Calculations on monoclinic ordered In0.25Ga0.25Al0.5P0.5Sb0.5 [P2] (-1.2% (001) biaxial strain) with r2SCAN yield a total energy per atom referenced to zero strain of 2.378 meV per atom and a mean biaxial stress (tension positive) of -1.253 GPa.

Calculations on rhombohedral CsRbSn<sub>2</sub>O<sub>3</sub> [R-3m] (-2.4% biaxial strain in the (10-10) plane, other dimensions held) with HISS (remark: without LO-TO splitting) yield a top zone-centre optical mode of 750 cm^-1.

Calculations on triclinic CsYIn<sub>2</sub>I<sub>4</sub>Br<sub>2</sub> [P1] with r2SCAN (remark: doubtful: the differences between the cells may be largely numerical noise or rounding) yield a calculated bandgap of 2.90 eV.

Calculations on B1 ZrC with MS0 yield a density of states within about 0.2 eV of the Fermi energy of 0.135 states/eV per atom.

Calculations on orthorhombic PbSi<sub>5</sub>C<sub>6</sub> [C222] with GFN1-xTB (tight binding) yield a lowest optical phonon frequency at Γ (imaginary shown as negative) of 143.3 cm^-1.

Calculations on cubic Ga<sub>3</sub>BN<sub>4</sub> [P-43m] with mBEEF yield a mean atomic volume of 9.8 Å³/atom.

With PBEsol, we obtain for Hf2SnAs3 [P-4m2] (on the lattice of Hf2GeAs3) a density of states within about 0.2 eV of the Fermi energy of 0.248 states/eV per atom, a ħω_p (directional average) of 4.132 eV, a Drude plasma frequency for light polarized in the basal plane of 4.831 eV, a c-axis unscreened plasma energy of 2.132 eV, a direction-averaged resistivity scaling figure of merit (ρ<sub>0λ</sub>) of 21.49 10⁻¹⁶ Ω m² and a (ρλ)_ab of 17.06 10⁻¹⁶ Ω m².

Calculations on 4H-ZnS [P6<sub>3</sub>mc] (at 7.5 GPa) with G0W0+BSE yield a RI at 589 nm (incl. excitons) of 2.477. Experiment gives ZnS (phase not stated) at ambient pressure a refractive index of 2.356 (298 K).